Computed values

Ag2HgSnS2Te2 [C2], Tl substituting for Hg, 1 in 4 by hybrid DFT (HSE06) => substitutional energy 0.49 eV
wurtzite-stannite Cu2CdGeS4, gallium incorporated on the germanium sublattice, substituted fraction x = 1/4 by DFT-PBEsol => substitutional energy -0.59 eV
MgScPt4Si2 [Amm2], Pd substituting for Pt (site 2 of 2), 1 in 12 by hybrid DFT (HSE06) => substitutional energy 0.26 eV
Zr2NiGe2 [C2/m], Pd substituting for Ni, 1 in 6 by hybrid DFT (HSE06) => substitutional energy -0.14 eV
Mg4Pt2PdAu [R-3m], Ag substituting for Pt, 1 in 8 by r2SCAN-L (remark: doubtful: it includes the strain energy of another functional's geometry) => substitutional energy 1.40 eV
monoclinic Mg2Zn6S7Se [#8], copper incorporated on the zinc sublattice (site 1 of 6), substituted fraction x = 1/12 by hybrid DFT (HSE06) (remark: doubtful: it includes the strain energy of another functional's geometry) => substitutional energy 2.34 eV
tetragonal Ni6SiS2 [#107], aluminum incorporated on the silicon sublattice, substituted fraction x = 1/4 by DFT (r2SCAN) => substitutional energy -0.23 eV
A15 W, substitutional indium dopant (12-fold site), substituted fraction x = 1/32 by hybrid DFT (HSE06) => substitutional energy 2.09 eV
orthorhombic Ti2Ru3RhAl2 [#25], nickel incorporated on the ruthenium sublattice (next to 2 Al, 2 Rh, 4 Ru and 6 Ti), substituted fraction x = 1/12 by hybrid DFT (HSE06) => substitutional energy 0.83 eV
CuCNS [P63mc], In substituting for Cu, 1 in 18 by AM05 (remark: doubtful: it includes the strain energy of another functional's geometry) => substitutional energy 0.68 eV
tetragonal BaIr2BP [#107], gallium incorporated on the boron sublattice, substituted fraction x = 1/5 by DFT (r2SCAN) => substitutional energy -0.27 eV
hexagonal YbCuSb [#194], silver incorporated on the copper sublattice, substituted fraction x = 1/8 by DFT (r2SCAN) => substitutional energy 0.20 eV